DFT results

FeCrTe₄ (P2/m) by r2SCAN+rVV10 -> bulk modulus 37 GPa
ZnMoTeO6 (P21212) by r2SCAN+rVV10 -> bulk modulus 71 GPa
Cs₂SnSe₃ (C2/m) by r2SCAN+rVV10 -> bulk modulus 15 GPa
La₂Rh₃IrGe₄ (P-4m2) by r2SCAN -> bulk modulus 129 GPa
Mg₂MnIr₅B₂ (P4/mbm) by r2SCAN -> bulk modulus 222 GPa
TiRhPdAu (Pmmm) by r2SCAN -> bulk modulus 209 GPa
Ce2W3O12 (C2/c) by r2SCAN+U -> bulk modulus 65 GPa
Sc₄Rh₃Pd (P4/mmm) by r2SCAN -> bulk modulus 142 GPa
MgTi₂Si₄O₁₂ (P1) by r2SCAN+U -> bulk modulus 129 GPa
Co₃Ni₅ (Cmmm) by r2SCAN -> bulk modulus 218 GPa
TaMoS₄ (Pm) by r2SCAN+rVV10 -> bulk modulus 56 GPa
C₂HN₃PbS (Pbca) by r2SCAN+rVV10 -> bulk modulus 19 GPa
Y8Zn2In (C2/m) by r2SCAN -> bulk modulus 49 GPa
BaPd₂Ga₅ (Immm) by r2SCAN -> bulk modulus 68 GPa
SrCaSn(PO₄)₂ (P2₁/m) by r2SCAN -> bulk modulus 39 GPa
MnCuAl2 (P4/mmm) by r2SCAN -> bulk modulus 117 GPa
NaCl-type holmium bismuthide by r2SCAN+rVV10 -> bulk modulus 63 GPa
Ta₃Al₅ (Cmmm) by r2SCAN -> bulk modulus 152 GPa
FeSbO₄ (iron antimonate) (Cmmm) by r2SCAN+U -> bulk modulus 203 GPa
Ca₃LaMg₈ (R3m) by r2SCAN -> bulk modulus 33 GPa
SrS₃O₁₀ (P2₁/c) by r2SCAN -> bulk modulus 25 GPa
Sr₂V₃O₉ (Cc) by r2SCAN+U -> bulk modulus 90 GPa
SrAg2P4O12 (P4/nbm) by r2SCAN -> bulk modulus 77 GPa
Sr₄Cu₃Ga (Pmm2) by r2SCAN -> bulk modulus 29 GPa
Li₂TaNbO₆ (R3) by r2SCAN -> bulk modulus 125 GPa
LaBi₃S₆ (P2₁/m) by r2SCAN+rVV10 -> bulk modulus 47 GPa
Hf₂ZrNi₄Ge₂Si₂ (Immm) by r2SCAN -> bulk modulus 178 GPa
Ta₆CoSn₂ (P-62m) by r2SCAN -> bulk modulus 188 GPa
YTiAsO (P4/nmm) by r2SCAN -> bulk modulus 94 GPa
CaNiZnGe₂ (I-4m2) by r2SCAN -> bulk modulus 87 GPa
CaSn2Te3 (P-3m1) by r2SCAN+rVV10 -> bulk modulus 44 GPa
Y₂Ti₃Si₄ (P2₁/c) by r2SCAN -> bulk modulus 117 GPa